ordered Mg0.25Cd0.25Zn0.5Sb (P21), temperature: 300 by Boltzmann equation in r²SCAN -> mean lattice thermal conductivity at 300 K by the Boltzmann equation in r2SCAN 1.67 W/(m K), lattice thermal conductivity in its worst direction at 300 K by the Boltzmann equation in r2SCAN 1.57 W/(m K), ratio of the best direction's lattice thermal conductivity to the worst's at 300 K by the Boltzmann equation in r2SCAN 1.12, mean width of the phonons, as a share of their frequency, at 300 K by the Boltzmann equation in r2SCAN 3.34 %, share of the lattice thermal conductivity that is tunnelling between modes at 300 K by the Boltzmann equation in r2SCAN 7.41 %
ordered ZnSb1.5As0.5 (P21/c), temperature: 300 by Boltzmann equation in r²SCAN -> mean lattice thermal conductivity at 300 K by the Boltzmann equation in r2SCAN 5.66 W/(m K), lattice thermal conductivity in its worst direction at 300 K by the Boltzmann equation in r2SCAN 4.49 W/(m K), ratio of the best direction's lattice thermal conductivity to the worst's at 300 K by the Boltzmann equation in r2SCAN 1.65, mean width of the phonons, as a share of their frequency, at 300 K by the Boltzmann equation in r2SCAN 1.16 %, share of the lattice thermal conductivity that is tunnelling between modes at 300 K by the Boltzmann equation in r2SCAN 2.29 %
MnGeO4 (P21/c), temperature: 300, grain: 20 by Boltzmann equation in r²SCAN (remark: without scattering by spins) -> mean lattice thermal conductivity at 300 K by the Boltzmann equation in r2SCAN 37.07 W/(m K), lattice thermal conductivity in its worst direction at 300 K by the Boltzmann equation in r2SCAN 31.83 W/(m K), ratio of the best direction's lattice thermal conductivity to the worst's at 300 K by the Boltzmann equation in r2SCAN 1.48, mean lattice thermal conductivity in r2SCAN at 300 K in grains of 20 nm 10.6 W/(m K)
Li5SrMgBi2Sb (R3m), temperature: 300 by Boltzmann equation in r²SCAN+rVV10 (remark: relaxed again to a volume 9% larger than its try's) -> mean lattice thermal conductivity at 300 K by the Boltzmann equation in r2SCAN 1.55 W/(m K), lattice thermal conductivity in its worst direction at 300 K by the Boltzmann equation in r2SCAN 1.15 W/(m K), ratio of the best direction's lattice thermal conductivity to the worst's at 300 K by the Boltzmann equation in r2SCAN 1.52, mean width of the phonons, as a share of their frequency, at 300 K by the Boltzmann equation in r2SCAN 5.31 %, share of the lattice thermal conductivity that is tunnelling between modes at 300 K by the Boltzmann equation in r2SCAN 13.30 %
Lu2SnS5 (Imm2), temperature: 300 by Boltzmann equation in r²SCAN -> mean lattice thermal conductivity at 300 K by the Boltzmann equation in r2SCAN 4.80 W/(m K), lattice thermal conductivity in r2SCAN at 300 K in the worst direction 2.31 W/(m K), ratio of the lattice thermal conductivity in r2SCAN at 300 K in the best direction to that in the worst 3.4, mean width of the phonons, as a share of their frequency, in r2SCAN at 300 K 1.7 %, share of the lattice thermal conductivity that is tunnelling between modes at 300 K by the Boltzmann equation in r2SCAN 2.03 %
Cs5GeSbAs2 (Pnma), temperature: 300 by Boltzmann equation in r²SCAN -> mean lattice thermal conductivity at 300 K by the Boltzmann equation in r2SCAN 0.27 W/(m K), lattice thermal conductivity in its worst direction at 300 K by the Boltzmann equation in r2SCAN 0.22 W/(m K), ratio of the best direction's lattice thermal conductivity to the worst's at 300 K by the Boltzmann equation in r2SCAN 1.41, mean width of the phonons, as a share of their frequency, in r2SCAN at 300 K 5.7 %, share of the lattice thermal conductivity that is tunnelling between modes in r2SCAN at 300 K 45 %
body-centered tetragonal ZnO, temperature: 300 by Boltzmann equation in r²SCAN -> mean lattice thermal conductivity at 300 K by the Boltzmann equation in r2SCAN 25.65 W/(m K), lattice thermal conductivity in r2SCAN at 300 K in the worst direction 24.3 W/(m K), ratio of the best direction's lattice thermal conductivity to the worst's at 300 K by the Boltzmann equation in r2SCAN 1.17, mean width of the phonons, as a share of their frequency, at 300 K by the Boltzmann equation in r2SCAN 1.55 %, share of the lattice thermal conductivity that is tunnelling between modes at 300 K by the Boltzmann equation in r2SCAN 0.76 %; vs expt.: ZnO (wurtzite, P63mc): thermal conductivity = 60 W/(m K) (300 K)
2H-AuAlO2 (P63/mmc), temperature: 300 by Boltzmann equation in r²SCAN -> mean lattice thermal conductivity at 300 K by the Boltzmann equation in r2SCAN 38.08 W/(m K), lattice thermal conductivity in r2SCAN at 300 K in the worst direction 34.97 W/(m K), ratio of the lattice thermal conductivity in r2SCAN at 300 K in the best direction to that in the worst 1.1, mean width of the phonons, as a share of their frequency, in r2SCAN at 300 K 0.8 %, share of the lattice thermal conductivity that is tunnelling between modes at 300 K by the Boltzmann equation in r2SCAN 0.50 %